Crystal & Space group & System & Method & Remark & Result \\
\hline
Cd3Zn5S5Se3 & Pm & Bi substituting for Zn (site 3 of 5), 1 in 10 & PBE0-1/3 & doubtful & calculated largest E_g near the Fermi energy 1.770 eV \\
2H-BaNiO3 & - & titanium at the nickel position, 1 in 6 & HISS & - & calculated largest E_g near the Fermi energy 3.799 eV; calculated gap between the highest occupied and lowest unoccupied levels 3.799 eV \\